{"formula": "monoclinic Pd2GeSi", "sg": "P2_1/m, monoclinic", "case": "biaxial ε∥ = +2.4%, (001) plane", "xc": "PET-OMat-S (machine-learned potential)", "cell volume per atom [Å3/atom]": 16.2}
{"formula": "hexagonal PbGe2C", "sg": "P-6m2, hexagonal", "xc": "r2SCAN", "formation energy [eV atom⁻¹]": 0.63}
{"formula": "rhombohedral VAlO3", "sg": "R-3, rhombohedral", "case": "biaxial ε∥ = -3%, (0001) plane", "xc": "MACE-MPA-0 (machine-learned potential)", "strain energy [meV per atom]": 22.45, "direction-averaged in-plane stress σip (positive for tension) [GPa]": -12.65}
{"formula": "rhombohedral InBP2", "sg": "R3m, rhombohedral", "xc": "PET-OMat-S (machine-learned potential)", "remark": "without LO-TO splitting", "ω_max(Γ) [cm^-1]": 700}
{"formula": "tetragonal hafnium disulfide", "sg": "P4_2/nmc, tetragonal", "xc": "PBE0@PBE", "computed direct band gap [eV]": 2.287}
{"formula": "NbPBr", "sg": "P3m1", "case": "on the lattice of NbAsBr", "xc": "LDA", "near-Fermi-level density of states (DOS, window half-width ≈ 0.2 eV) [states/eV per atom]": 1.026, "average band velocity magnitude at EF [10⁵ m/s]": 2.519}
{"formula": "rhombohedral Sc2InGaO6", "sg": "R3, rhombohedral", "case": "-3% uniaxial deformation along [0001], cell otherwise fixed", "xc": "HSE06", "computed band gap Eg [eV]": 5.06}
{"formula": "orthorhombic Fe3CoPt4Ni4", "sg": "Pmm2, orthorhombic", "xc": "EAM (force field)", "remark": "without LO-TO splitting", "ω_max(Γ) [cm^-1]": 287}
{"formula": "monoclinic Ga2Al2SnO8", "sg": "C2/m, monoclinic", "case": "+2% biaxial (100) strain at constant perpendicular cell length", "xc": "r2SCAN", "average nearest-neighbor distance [Å]": 1.862, "minimum first-shell coordination distance d_min of Ga [Å]": 1.950, "d_max from Ga to its first coordination shell [Å]": 2.108}
{"formula": "trigonal Zr3Mo3CN5", "sg": "P3m1, trigonal", "xc": "MACE-MPA-0 (machine-learned potential)", "formation energy [eV atom⁻¹]": -0.87}
{"formula": "monoclinic Mg4CdHgAs4", "sg": "Pm, monoclinic", "xc": "HSE06@PBE", "computed direct band gap [eV]": 0.648}
{"formula": "tetragonal CuMnVF6", "sg": "P4_2nm, tetragonal", "xc": "PBEsol", "cell volume per atom [Å3/atom]": 12.2}
{"formula": "Mg5Se4Te", "sg": "I-4m2", "xc": "PET-OMat-S (machine-learned potential)", "bulk modulus B [GPa]": 42}
{"formula": "monoclinic HfMoS3", "sg": "P2_1/m, monoclinic", "xc": "MACE-MPA-0 (machine-learned potential)", "bulk modulus B [GPa]": 88}
{"formula": "rock-salt PbSe", "sg": "Fm-3m", "case": "+2% biaxial strain in the (001) plane", "xc": "PBE+rVV10L", "strain energy [meV per atom]": 9.040, "direction-averaged in-plane stress σip (positive for tension) [GPa]": 2.383}
{"formula": "orthorhombic SnSi3O8", "sg": "Cmmm, orthorhombic", "case": "[001] axis strained uniaxially by -0.8%", "xc": "LDA", "strain energy [meV per atom]": 0.951, "axial stress under uniaxial loading (tensile positive) [GPa]": -4.237}